First-principles data

[r²SCAN+rVV10] BaSbSe2I (Pnma): formation enthalpy = -1.2 eV per atom
[r²SCAN+rVV10] Al2 Lu3 (P4/mbm, no. 127): formation enthalpy = -0.3 eV per atom
[HSE06 hybrid DFT] I1 K1 Zn1 (P4/nmm, no. 129): formation enthalpy = -0.6 eV per atom
[r2SCAN meta-GGA] Br1 Cl2 Cs1 Ge1 (Pna2_1, no. 33): formation enthalpy = -1.4 eV per atom